Within DFT-r2SCAN, Hf6NiSe2 (P31m) is found to have a lattice constant a of 7.368 Å and a lattice constant c of 3.574 Å.

Bi substituting for Si (4-fold site) in Sr2Pd4ZnSi3 (P-4m2) (1 in 12) was studied in DFT-r2SCAN, where its lattice constant a equals 4.385 Å, its lattice constant c equals 9.949 Å, its mean distance from the doped site to its 4 nearest neighbours equals 2.769 Å and its change in volume per atom equals 2.093 %.